{"compound": "monoclinic PmTb2In3Te6", "space_group": "C2/m", "method": "r²SCAN+rVV10", "formation energy [eV per atom]": -1.15}